DFT results

quartz (silicon dioxide) (P3_221, #154), B_Si-As_Si complex, lowest-energy structure taken separately for each charge by HSEsol (remark: the supercell may bias an open shell's anisotropy; not checked against measurements) → dE_f/dε_∥ ((001) biaxial strain, tension positive, charge state +1, E_F = E_VBM) 77 meV/%, strain sensitivity of the defect formation energy under [100] uniaxial tensile stress, signed minimum over orientations (q = +1, Fermi level at VBM) 31 meV/%, upper limit over orientations of the formation energy vs. tensile strain slope, uniaxial stress along [100], charge +1, Fermi energy at the valence band edge 39 meV/%
MgO (Fm-3m), Mn on Mg's site, in its lowest form at each charge by r2SCAN (remark: the supercell may bias an open shell's anisotropy; not checked against measurements) → min. slope of formation energy vs. (001) biaxial tensile strain across orientational variants of the defect, q = +1, E_F = VBM -42 meV/%, maximum dE_f/dε over defect orientations for biaxial tensile strain in the (001) plane, q = +1, E_F at the VBM 50 meV/%, strain sensitivity of the defect formation energy under [110] uniaxial tensile stress, signed minimum over orientations (q = +1, Fermi level at VBM) -20 meV/%, upper limit over orientations of the formation energy vs. tensile strain slope, uniaxial stress along [110], charge +1, Fermi energy at the valence band edge 24 meV/%
sapphire (aluminium oxide), V_Al-F_O complex, lowest-energy structure taken separately for each charge by DD-r2SCAN (remark: the supercell may bias an open shell's anisotropy; not checked against measurements) → dE_f/dε_∥ ((001) biaxial strain, tension positive, charge state -1, E_F = E_VBM) -148 meV/%, strain sensitivity of the defect formation energy under [100] uniaxial tensile stress, signed minimum over orientations (q = -1, Fermi level at VBM) -56 meV/%, upper limit over orientations of the formation energy vs. tensile strain slope, uniaxial stress along [100], charge -1, Fermi energy at the valence band edge -45 meV/%
hexagonal lanthanum(III) oxide (P-3m1, #164), Cu_La, lowest-energy structure taken separately for each charge by DD-r2SCAN (remark: the supercell may bias an open shell's anisotropy; not checked against measurements) → dE_f/dε_∥ ((001) biaxial strain, tension positive, charge state -1, E_F = E_VBM) -51 meV/%, strain sensitivity of the defect formation energy under [100] uniaxial tensile stress, signed minimum over orientations (q = -1, Fermi level at VBM) -48 meV/%, upper limit over orientations of the formation energy vs. tensile strain slope, uniaxial stress along [100], charge -1, Fermi energy at the valence band edge 9 meV/%
rutile GeO2 (P42/mnm), Co on Ge's site, in its lowest form at each charge by r2SCAN (remark: the supercell may bias an open shell's anisotropy; not checked against measurements) → slope of the defect formation energy versus biaxial strain in the (001) plane (tensile positive) for charge state 0 55 meV/%, strain derivative of the defect formation energy under uniaxial tension along [100], charge state 0 14 meV/%
o-hafnium dioxide (Pca2_1, #29), V_O, lowest-energy structure taken separately for each charge by r2SCAN (remark: the supercell may bias an open shell's anisotropy; not checked against measurements) → dE_f/dε_∥ ((001) biaxial strain, tension positive, charge state +1, E_F = E_VBM) 39 meV/%, ∂E_form/∂ε for [100] uniaxial loading with free lateral relaxation, tensile strain positive, charge +1, Fermi energy at the VBM -2 meV/%
c-indium sesquioxide, N_i, lowest-energy structure taken separately for each charge by r2SCAN (remark: the supercell may bias an open shell's anisotropy; not checked against measurements) → min. slope of formation energy vs. (001) biaxial tensile strain across orientational variants of the defect, q = +2, E_F = VBM -228 meV/%, maximum dE_f/dε over defect orientations for biaxial tensile strain in the (001) plane, q = +2, E_F at the VBM -40 meV/%, strain sensitivity of the defect formation energy under [110] uniaxial tensile stress, signed minimum over orientations (q = +2, Fermi level at VBM) -87 meV/%, upper limit over orientations of the formation energy vs. tensile strain slope, uniaxial stress along [110], charge +2, Fermi energy at the valence band edge 12 meV/%
beta-gallia (C2/m, #12), H_i-N_O complex, lowest-energy structure taken separately for each charge by HSE06 (remark: the pair may not be bound; the supercell may bias an open shell's anisotropy; not checked against measurements) → dE_f/dε_∥ ((001) biaxial strain, tension positive, charge state +3, E_F = E_VBM) -78 meV/%, ∂E_form/∂ε for [100] uniaxial loading with free lateral relaxation, tensile strain positive, charge +3, Fermi energy at the VBM 58 meV/%
cubic Y2O3 (Ia-3), N on O's site, in its lowest form at each charge by HSE06 (remark: the supercell may bias an open shell's anisotropy; not checked against measurements) → minimum dE_f/dε over defect orientations for biaxial tensile strain in the (001) plane, charge state 0 -34 meV/%, upper bound over defect orientations of the formation energy change per unit tensile biaxial strain in the (001) plane, defect charge 0 -17 meV/%, rate of change of the formation energy with uniaxial-stress tensile strain along [110], q = 0, lowest value over orientations -30 meV/%, highest slope of formation energy vs. tensile strain among defect orientations, uniaxial stress along [110], charge 0 4 meV/%
IGZO (P2/m, #10), V_Zn-W_In complex, no cation disorder, lowest-energy defect geometry at each charge by HSE06 (remark: the supercell may bias an open shell's anisotropy; not checked against measurements) → slope of the defect formation energy versus biaxial strain in the (001) plane (tensile positive) for charge state 0 -3 meV/%, strain derivative of the defect formation energy under uniaxial tension along [100], charge state 0 -46 meV/%
HfZrO4 (Pc), vacancy of Hf next to a vacancy of O, an ordered alloy, in its lowest form at each charge by DD-r2SCAN (remark: the supercell may bias an open shell's anisotropy; not checked against measurements) → dE_f/dε_∥ ((001) biaxial strain, tension positive, charge state -3, E_F = E_VBM) -66 meV/%, ∂E_form/∂ε for [100] uniaxial loading with free lateral relaxation, tensile strain positive, charge -3, Fermi energy at the VBM 42 meV/%
m-zirconium oxide, Pb_Zr, lowest-energy structure taken separately for each charge by HSE06 (remark: the supercell may bias an open shell's anisotropy; not checked against measurements) → dE_f/dε_∥ ((001) biaxial strain, tension positive, charge state +1, E_F = E_VBM) -41 meV/%, ∂E_form/∂ε for [100] uniaxial loading with free lateral relaxation, tensile strain positive, charge +1, Fermi energy at the VBM -11 meV/%
anatase TiO2 (I41/amd), Cr on Ti's site, in its lowest form at each charge by DD-r2SCAN (remark: the supercell may bias an open shell's anisotropy; not checked against measurements) → dE_f/dε_∥ ((001) biaxial strain, tension positive, charge state +1, E_F = E_VBM) 57 meV/%, strain sensitivity of the defect formation energy under [100] uniaxial tensile stress, signed minimum over orientations (q = +1, Fermi level at VBM) -3 meV/%, upper limit over orientations of the formation energy vs. tensile strain slope, uniaxial stress along [100], charge +1, Fermi energy at the valence band edge 49 meV/%
β-silicon nitride (P6_3/m, #176), Hf_Si, lowest-energy structure taken separately for each charge by DD-r2SCAN (remark: the supercell may bias an open shell's anisotropy; not checked against measurements) → dE_f/dε_∥ ((001) biaxial strain, tension positive, charge state -1, E_F = E_VBM) -280 meV/%, strain sensitivity of the defect formation energy under [100] uniaxial tensile stress, signed minimum over orientations (q = -1, Fermi level at VBM) -173 meV/%, upper limit over orientations of the formation energy vs. tensile strain slope, uniaxial stress along [100], charge -1, Fermi energy at the valence band edge -26 meV/%
cassiterite (stannic oxide), In_Sn, lowest-energy structure taken separately for each charge by DD-r2SCAN (remark: the supercell may bias an open shell's anisotropy; not checked against measurements) → dE_f/dε_∥ ((001) biaxial strain, tension positive, charge state +1, E_F = E_VBM) -105 meV/%, ∂E_form/∂ε for [100] uniaxial loading with free lateral relaxation, tensile strain positive, charge +1, Fermi energy at the VBM -21 meV/%
sinoite (disilicon dinitride oxide), Zn_Si, lowest-energy structure taken separately for each charge by HSEsol (remark: the supercell may bias an open shell's anisotropy; not checked against measurements) → dE_f/dε_∥ ((001) biaxial strain, tension positive, charge state -1, E_F = E_VBM) -160 meV/%, ∂E_form/∂ε for [100] uniaxial loading with free lateral relaxation, tensile strain positive, charge -1, Fermi energy at the VBM -102 meV/%
ZrSiO4 (I41/amd), vacancy of O next to a vacancy of O, in its lowest form at each charge by r2SCAN (remark: the supercell may bias an open shell's anisotropy; not checked against measurements) → dE_f/dε_∥ ((001) biaxial strain, tension positive, charge state +1, E_F = E_VBM) -16 meV/%, strain sensitivity of the defect formation energy under [100] uniaxial tensile stress, signed minimum over orientations (q = +1, Fermi level at VBM) -33 meV/%, upper limit over orientations of the formation energy vs. tensile strain slope, uniaxial stress along [100], charge +1, Fermi energy at the valence band edge 17 meV/%